First-principles data

Q: What does GGA-PBEsol give for Zr15WO9N16 [R3]?
A: The crystallographic density D_x is 6.23 g/cc and the formation energy with respect to competing phases is 41 meV/atom.